We ran r²SCAN+rVV10 on BeAg2TiS4 (space group I-42m, No. 121) (-2% axial strain in the [100] direction) and found that its mean atomic volume is 20 Å³ per atom.